Simulation summary

LAK on r2SCAN geometries gives an In atom (bonded to 6 O at 2.08 to 2.36 Å) in amorphous InGaZnO<sub>4</sub> cooled from the melt at 270 K/ps (defect-free, quenched sample 7) (remark: such values missed their lab check, which had only other elements; a learned potential made the glass; the sign means little, as η is near 1) a ¹¹⁵In C_Q of 182 MHz.
transition-state theory on HSE06-D3(BJ)//r2SCAN+rVV10 predicts that the reaction BCl3 → BCl2* + Cl* on bare Si0.5Ge0.5(100), with buckled dimers (p(2×2)) (1.22 nm² cell, gas at 10 Pa) (remark: r2SCAN+rVV10 missed its lab check on sticking probabilities; no saddle was found; one random arrangement of the alloy) has a log10(forward TOF / s⁻¹) at 250 °C, without the back reaction of 4.3.
ωB97M-V/SMD//B3LYP-D4 with 12 explicit outer waters gives the ligand-exchange reaction [Cu(H<sub>2</sub>O)<sub>4</sub>]⁺ + C<sub>6</sub>H<sub>5</sub>N<sub>3</sub> → [Cu(C<sub>6</sub>H<sub>5</sub>N<sub>3</sub>)(H<sub>2</sub>O)<sub>2</sub>]⁺ + 2 H<sub>2</sub>O in aqueous solution (ligand, in any protonation state: benzotriazole) (remark: this method missed its lab check; the method's mean absolute error on like measurements is 1.8 log units) a base-10 logarithm of the binding constant K at 25 °C of 3.5 and a ΔG°_rxn(25 °C) of -19.8 kJ mol⁻¹.
PBEsol predicts that wurtzite AlN with Yb on 25% of the cation sites (stress-free, one quasi-random Al36Yb12N48 cell, lowest unconstrained path found for polarization reversal in 48 formula units) (remark: not checked against measurements) has a switching barrier E<sub>b</sub> of 67.7 meV per formula unit.
HSE06 (partly with r2SCAN force constants) + T-matrix and Boltzmann transport predicts that interstitial Si in alpha-Al2O3 (R-3c) (charge +4, no free-carrier scattering, averaged over directions) (remark: the same calculation in r2SCAN missed its lab check on dopants that give free carriers; the defect's scattering is probably a little low) has a defect concentration giving Δκ<sub>L</sub>/κ<sub>L</sub>,0 = −10% at room temperature of 2.3e+19 cm⁻³ and a defect concentration giving Δκ<sub>L</sub>/κ<sub>L</sub>,0 = −50% at room temperature of 3.7e+20 cm⁻³.
one-shot HSE06 on r2SCAN+rVV10 orbitals and geometries predicts that a freestanding ZrO<sub>2</sub> membrane with (001) faces and 6 cation layers, derived from the tetragonal P42/nmc polymorph (indexed on a 3.6 × 3.6 × 5.2 Å cell, with 2 × (O replaced by NH) on each face per 26 Å² cell) (remark: this method missed its lab check; sensitive to the arrangement of H; the k-mesh can miss a band edge) has an average bulk-referenced IP of the two surfaces of 6.88 eV.
LDA predicts that polar orthorhombic (Pca21) HfO2 with Ce on 6.25% of the cation sites ((111) film at +1% biaxial strain, one quasi-random Hf30Ce2O64 cell, single domain, axis 1 the long one and 3 along the polarization as counted from fluorite) (remark: not checked against measurements) has an elastic stiffness constant C<sub>11</sub> of 387 GPa, an elastic stiffness constant C<sub>22</sub> of 402 GPa, an elastic stiffness constant C<sub>33</sub> of 390 GPa, an elastic stiffness constant C<sub>23</sub> of 136 GPa, an elastic stiffness constant C<sub>13</sub> of 123 GPa and an elastic stiffness constant C<sub>12</sub> of 155 GPa.
optB88-vdW on rev-vdW-DF2 geometries gives an ordered monolayer of the carboxylic acid C7HF5O2 (R-COOH → RCOO* + ½ H2, R = pentafluorophenyl) on bare Cu(111) (2.6 molecules per nm², 1 per cell) (remark: not checked against measurements; noisy by about 0.05 eV) a work function of the surface without the monolayer of 5.08 eV.
HSE06 gives interstitial B in BN (F-43m) (charge +2, spin 1/2, about C3v symmetry, nucleus: N with 4 B at 1.50 to 1.59 Å, 2.49 Å from the atom with the most spin, mean of 3 alike) (remark: this charge is never the stable one) a ¹⁴N principal hyperfine coupling constant (smallest in magnitude) of 8.08 MHz, an intermediate-magnitude principal value of the ¹⁴N hyperfine tensor of 8.18 MHz, a largest-magnitude principal value of the ¹⁴N hyperfine tensor of 12.1 MHz and a core contribution to A<sub>iso</sub>(¹⁴N) of -0.84 MHz.
transition-state theory on r2SCAN+rVV10 predicts that the reaction O-[C4H12NSi]* + Hf(OtBu)4 → O-Hf(OtBu)3* + [C4H12NSi]OtBu (Hf(OtBu)4 = tetrakis(tert-butoxo)hafnium) at a full inhibitor layer of bis(dimethylamino)dimethylsilane (bound by SiMe2(NMe2)2 + H* → SiC4H12N* + C2H7N; 1.7 per nm²), less one molecule per cell, on amorphous HfO2 with 6.7 OH per nm² (1.19 nm² cell, gas at 10 Pa) (remark: not checked against measurements; crowded by its periodic images; from a constrained structure, not a true saddle; one patch of a glass that a learned potential made; with estimated vibrations) has a log10 of the net rate per site in s⁻¹ at 150 °C, ignoring competing reactions of -6.1, a log10 of the net rate per site in s⁻¹ at 250 °C, ignoring competing reactions of -6.4 and a log10 of the net rate per site in s⁻¹ at 350 °C, ignoring competing reactions of -6.5.
ωB97X-D3(BJ) gives gaseous HfHF3 (name: trifluorohydridohafnium) an energy of zero-point vibrations of 0.330 eV, a harmonic wavenumber of the lowest-frequency vibration of 152 cm^-1 and a largest harmonic wavenumber of 1790 cm^-1.
r2SCAN gives the N_O defect in a-In-Ga-Zn-O with a cation ratio of In:Ga:Zn = 3:1:2 (at an O site originally bonded to In at 2.10 Å, In at 2.18 Å, In at 2.21 Å, In at 2.27 Å) (remark: a learned potential made the glass; not checked against measurements, and a related check on crystals missed; one site in one model) a reaction energy for filling the oxygen vacancy with ½N<sub>2</sub> (charge state 0 → -1, Fermi level at the CBM, negative if favorable) of 0.43 eV and a reaction energy for filling the oxygen vacancy with ½N<sub>2</sub> (charge state +2 → -1, Fermi level at the CBM, negative if favorable) of 1.26 eV.